HSE06 (relaxed in HSE06) predicts that N on O's site in amorphous In-Ga oxide (In:Ga = 3:1) (at an O site originally bonded to Ga at 2.01 Å, In at 2.07 Å, In at 2.08 Å, In at 2.28 Å, Fermi level at the conduction band minimum, against ½N2 and ½O2) (remark: a learned potential made the glass; not checked against measurements, and a related check on crystals missed; one site in one model) has an E^f (q = +1) of 5.14 eV, an E^f (q = 0) of 4.88 eV and an E^f (q = -1) of 3.94 eV.
r2SCAN ΔSCF gives an In atom (neighbours O at 2.04, 2.06, 2.10, 2.25 and 2.41 Å; nearest metal Ga at 3.29 Å) in amorphous InGaZnO$_{4}$ generated with a cooling rate of 270 K/ps (defect-free, quenched sample 6) (remark: not checked against measurements; a learned potential made the glass) an In 3d chemical shift in binding energy, referenced to the average of all In sites in the defect-free film of 0.00 eV.
binary-encounter-Bethe (BEB) theory on Hartree-Fock orbitals with an ωB97M-V threshold predicts that gaseous HfEtCl2 (name: dichloro(ethyl)hafnium) (remark: not checked against measurements; Hartree-Fock's electronic state may differ from DFT's) has a total electron-impact ionization cross section at 8 eV of 0.0687 Å², a total electron-impact ionization cross section at 10 eV of 0.372 Å², a total electron-impact ionization cross section at 12 eV of 0.800 Å², a total electron-impact ionization cross section at 15 eV of 2.49 Å², a total electron-impact ionization cross section at 20 eV of 6.42 Å² and a total electron-impact ionization cross section at 30 eV of 11.4 Å².
optB88-vdW//rev-vdW-DF2 predicts that HCl* → Cl* + H* on N-precovered Rh(111) (6.0 N/nm²) (1.01 nm² cell) (remark: the same calculation in rev-vdW-DF2 missed its lab check on clean surfaces' barriers; the layer has a lower arrangement that the search missed; the layer rearranges into a lower form than its reference) has an E$_{TS}$ − E$_{IS}$, with the adsorbed reactant as initial state of 0.09 eV.
rev-vdW-DF2 predicts that an ordered monolayer of the thiol C11H22S (R-SH → RS* + H*, R = undec-10-enyl, H* on a surface anion) on adsorbate-free anatase TiO$_{2}$(101) (3.45 molecules per nm², 2 per cell) (remark: this kind of calculation missed its lab check; such tilts were far too large; protons moved, so the layer isn't quite the equation's product) has a mean tilt angle θ of the tails relative to the surface normal of 52 deg.
PBE0-D3(BJ)/SMD//B3LYP-D4 with no outer waters predicts that ligand exchange between [GeF$_{4}$(OH)$_{2}$]²⁻ and HF in water (yielding [GeF$_{5}$(OH)]²⁻ + H$_{2}$O) (remark: not checked against measurements, and ωB97M-V/SMD's mean absolute error on binding constants is 8.1 log units) has a logarithmic equilibrium constant log K at 25 °C of 9.4.
a collision-limit estimate on ωB97M(2)//PBE0-D3(BJ) gives the gas-phase reaction ReMe(CO)5 → Re(CO)5 + Me (remark: not checked against measurements) a log₁₀ of the upper-bound high-pressure-limit rate coefficient in s⁻¹ at 200 °C of -9.1, a log₁₀ of the upper-bound high-pressure-limit rate coefficient in s⁻¹ at 300 °C of -4.3 and a log₁₀ of the upper-bound high-pressure-limit rate coefficient in s⁻¹ at 400 °C of -1.0.
r2SCAN predicts that an O atom (bonded to 1 In, 1 Ga and 1 Zn; 1.81 Å from the defect) at interstitial H (charge +1; as a hydroxyl; nearest metals Ga at 2.4 Å, Ga at 2.6 Å, In at 2.8 Å, Zn at 3.1 Å and In at 3.3 Å) in amorphous indium gallium zinc oxide with an atomic ratio of In:Ga:Zn = 1:1:2 (remark: such values missed their lab check; a learned potential made the glass; the sign means little, as η is near 1) has an oxygen-17 quadrupolar coupling C_Q of 3.70 MHz and a quadrupole asymmetry parameter η of 0.95.
RPBE//r2SCAN+rVV10 gives the reaction SiH2* → SiH* + H* (decomposition of an adsorbed fragment; the group's H moves to a surface Si atom that is bonded to its site) bridging neighbouring atoms of two dimers in one row (Si and Si) on otherwise clean Si(001)-2×1 under −1.5% in-plane strain (2.29 nm² cell) (remark: not checked against measurements; a state with two lone dangling bonds may have a lower, spin-polarized form; its electronic state is in doubt) an energy of reaction of 0.10 eV.
r2SCAN+rVV10//PBE0-D3(BJ) predicts that the gas-phase reaction Al(CH3)ClI → AlCl + CH3I (remark: the same calculation in ωB97M-V missed its lab check on main-group barriers) has a single-step activation enthalpy at 298 K of 374.3 kJ mol⁻¹.
r2SCAN-D4//ωB97X-D3(BJ) predicts that the reactant complex of the gas-phase addition MoO2F2 + N2H4 → MoO(NH2NH)(OH)F2 (singlet) (remark: not checked against measurements) has a relative enthalpy ΔH at 298 K (isolated reactants taken as zero) of -103.0 kJ mol⁻¹.
DD-PBE0 on HSE06 geometries predicts that B on Si's site next to interstitial H in 4H-SiC (space group P63mc) (4H polytype, charge -1, spin 1/2, on the hexagonal site of Si, about C3v symmetry, nucleus: Si with 4 C at 1.88 to 1.89 Å, 4.77 Å from the atom with the most spin, mean of 3 alike) has a net spin within the atom's Voronoi cell of 0.002 electrons.
a collision-limit estimate on ωB97M(2)//PBE0-D3(BJ) predicts that the gas-phase reaction GaH2(iPr) → GaH2 + iPr (remark: not checked against measurements) has a log₁₀ of the upper-bound high-pressure-limit rate coefficient in s⁻¹ at 200 °C of -12.6, a log₁₀ of the upper-bound high-pressure-limit rate coefficient in s⁻¹ at 300 °C of -7.2 and a log₁₀ of the upper-bound high-pressure-limit rate coefficient in s⁻¹ at 400 °C of -3.4.
r2SCAN+rVV10 gives a full inhibitor layer of acetylacetone (enol) (bound by Hacac → C5H7O2* + H*) on native oxide of tungsten, modeled as amorphous WO$_{3}$ with 4.1 OH per nm² (1.46 nm² cell, 0.7 molecules per nm²) (remark: one more molecule would fit; one patch of a glass that a learned potential made; this layer may not form) an absolute energy of the slab's highest occupied level (vs. vacuum) of -6.72 eV and a slab CBM vs. vacuum of -4.47 eV.
transition-state theory on rev-vdW-DF2//r2SCAN+rVV10 predicts that methanesulfonic acid adsorbed on pristine (100) surface of TiN (1.16 nm² cell) (remark: not checked against measurements) has an activation energy of non-dissociative desorption at 250 °C (Arrhenius) of 0.71 eV, a lg(k$_{des}$/s⁻¹), molecular desorption, T = 150 °C of 8.6, a lg(k$_{des}$/s⁻¹), molecular desorption, T = 250 °C of 10.2, a lg(k$_{des}$/s⁻¹), molecular desorption, T = 350 °C of 11.3 and a lg(k$_{des}$/s⁻¹), molecular desorption, T = 450 °C of 12.1.
transition-state theory on rev-vdW-DF2//r2SCAN+rVV10 predicts that the etch step CF4(g) → CF3 (on 1 Ru) + F (on 3 Ru) (CF4 breaking its C-F bond) on clean Ru(0001) (1.01 nm² cell) (remark: not checked against measurements) has a log10 of the reaction rate per free site (s⁻¹) from the gas at 1 Torr and 25 °C of -20.4, a log10 of the reaction rate per free site (s⁻¹) from the gas at 1 Torr and 250 °C of -9.8, a log10 of the reaction rate per free site (s⁻¹) from the gas at 1 Torr and 600 °C of -3.9 and a log10 of the surface reaction rate constant in s⁻¹ at 25 °C, from the adsorbed state of -12.2.